Calculated properties

Formula	Space group	Case	Functional	Remark	Directional harmonic mean hole mass ⟨1/m<sub>h</sub>*⟩⁻¹ [m₀]
BiKSTe	P2<sub>1</sub>/m	-	HSE06	-	0.886
Ca2Mg4Se3S3	P2/m	1 + 1 superlattice	TASK	-	0.545
MgSe<sub>2</sub>Zn	P-42<sub>1</sub>m	2 + 2 superlattice	PBEsol	-	0.533
Ir<sub>4</sub>Sb<sub>4</sub>ScTa<sub>2</sub>Y	Pm	1 + 1 superlattice	r2SCAN	doubtful: the result may have an error that comes from the set-up or the analysis	0.680
Pt<sub>3</sub>Rb<sub>2</sub>Se<sub>4</sub>	Fmmm	-	r2SCAN	-	0.753
H<sub>6</sub>MgSr<sub>2</sub>	P-3m1	-	PBEsol	doubtful	0.466
Ba<sub>2</sub>CuLiO<sub>4</sub>	P4/mmm	-	PBEsol	doubtful: the gap is so narrow that the bands may be inverted	1.096
TiSnS4	P-4m2	2 + 2 superlattice	LDA	doubtful: the gap is so narrow that the bands may be inverted	0.460
Ag<sub>2</sub>BrCsI<sub>2</sub>	Cmcm	-	r2SCAN	doubtful	1.161
CdCN2	R-3m	-	r2SCAN	doubtful	0.844
AuLa<sub>2</sub>LiO<sub>2</sub>STe	Pmm2	1 + 1 superlattice	PBEsol	-	0.405
LiNaNb<sub>2</sub>Se<sub>6</sub>	Amm2	-	r2SCAN	-	0.813